Computed values

Calculations on aluminum–silicon co-doped tetragonal Hf<sub>0.5</sub>Zr<sub>0.5</sub>O<sub>2</sub> (P42/nmc), on 6.25% and 3.12% of cation sites respectively, with 1.56% of O sites vacant as compensation (unstressed, disorder represented by a single Zr<sub>15</sub>Hf<sub>14</sub>Al<sub>2</sub>SiO<sub>63</sub> quasirandom cell) with r2SCAN+rVV10 (remark: the tetragonal cell is distorted, and is tetragonal only on average) yield an effective number of nearest neighbors of Al of 4.8, an average bond length l<sub>av</sub> of Al of 1.863 angstrom, an effective number of nearest neighbors of Hf of 6.4, an average bond length l<sub>av</sub> of Hf of 2.122 angstrom, an effective number of nearest neighbors of Zr of 6.5 and an average bond length l<sub>av</sub> of Zr of 2.141 angstrom.

With r2SCAN+rVV10, we obtain for sphalerite-type Al<sub>0.67</sub>Sc<sub>0.33</sub>N with Y occupying 16.7% of the cation sublattice (unstressed, disorder represented by a single Al<sub>24</sub>Sc<sub>16</sub>Y<sub>8</sub>N<sub>48</sub> quasirandom cell) an effective number of nearest neighbors of Al of 4.0, an average bond length l<sub>av</sub> of Al of 1.928 angstrom, an effective number of nearest neighbors of Sc of 4.0, an average bond length l<sub>av</sub> of Sc of 2.086 angstrom, an effective number of nearest neighbors of Y of 4.0 and an average bond length l<sub>av</sub> of Y of 2.221 angstrom.

With r2SCAN+rVV10, we obtain for AlN (wurtzite), Zn content 16.7% and Ti content 16.7% of cation sites ((0001) thin film under +3% biaxial strain, one quasirandom Al<sub>32</sub>Zn<sub>8</sub>Ti<sub>8</sub>N<sub>48</sub> supercell) an effective number of nearest neighbors of Al of 3.9, an average bond length l<sub>av</sub> of Al of 1.914 angstrom, an effective number of nearest neighbors of Zn of 3.9, an average bond length l<sub>av</sub> of Zn of 2.052 angstrom, an effective number of nearest neighbors of Ti of 3.9 and an average bond length l<sub>av</sub> of Ti of 1.941 angstrom.

With r2SCAN+rVV10, we obtain for layered hexagonal phase of AlN with an indium cation fraction of 8.33%, constrained to stay flat (epitaxial constraint: wurtzite-phase (0001), biaxial strain -3%, single quasirandom configuration, Al<sub>44</sub>In<sub>4</sub>N<sub>48</sub>) an effective number of nearest neighbors of Al of 3.2, an average bond length l<sub>av</sub> of Al of 1.768 angstrom, an effective number of nearest neighbors of In of 3.1, an average bond length l<sub>av</sub> of In of 1.973 angstrom, an effective number of nearest neighbors of N of 3.2 and an average bond length l<sub>av</sub> of N of 1.777 angstrom.